Calculations on the OsSbTe(100) surface in P21/c (d_slab = 12.1 Å) with optB88-vdW yield a calculated E_gap of 0.2 eV.
Calculations on the (110) surface of La2InGa in P4/mmm (10.7 Å film) with HISS+SOC yield a calculated E_gap of 0.0 eV.
Calculations on the (010) surface of Ni4GeSi3 in Pmn21 (10.4 Å film) with DFT-HSE06 yield a calculated E_gap of 0.0 eV.
With DFT-HSE06, we obtain for the Ni8SnAs2(100) surface in P-1 (d_slab = 4.1 Å) a calculated E_gap of 0.0 eV.
Calculations on ordered Ta0.875Nb0.125N in P-6m2 with optB88-vdW yield a calculated E_gap of 0.0 eV.
With mBEEF, we obtain for ScZr4In in Cmmm a calculated E_gap of 0.0 eV.
Calculations on the Ti3Ga(100) surface in Pmmn (d_slab = 9.2 Å) with r²SCAN+rVV10+SOC yield a calculated E_gap of 0.0 eV.
With DFT-HSE06, we obtain for Zr6SiSb2 in P-62m a calculated E_gap of 0.0 eV.